Calculated properties

[HSE] delafossite silver aluminate [R-3m]: ΔE_f = -2.0 eV per atom
[r²SCAN] cubic Nd3Ni6Ga2 [Im-3m]: atomic volume = 17 Å3/atom
[r²SCAN] orthorhombic BaSrAuSi3 [Fmmm]: ΔE_f = -0.7 eV per atom
[r²SCAN] monoclinic Ti12Ge6Si6B [Pm], no spin: ΔE_f = -0.6 eV per atom